Computed values

We ran GGA-PBEsol on Al substituting for In (next to 2 As, 1 P and 1 Sb) in In8PAs6Sb (space group Fmm2) (1 in 16) and found that its substitution energy is -0.39 eV.